First-principles data

PBEsol on HSE06 geometries run on m-ZrO2, Co-on-Zr substitution, 0 charge state, S = 5/2, symmetry close to C1 finished: net spin on all the Co atoms = 3.04 electrons, net spin on all the O atoms = 1.93 electrons, net spin on all the Zr atoms = 0.04 electrons
r2SCAN on HSE06 geometries run on hexagonal La2O3 [P-3m1], Co-on-La substitution, charge state +2, S = 3, approximately Cs symmetry (remark: a lower, rearranged state exists) finished: net spin on all the Co atoms = 3.14 electrons, net spin on all the La atoms = 0.03 electrons, net spin on all the O atoms = 2.84 electrons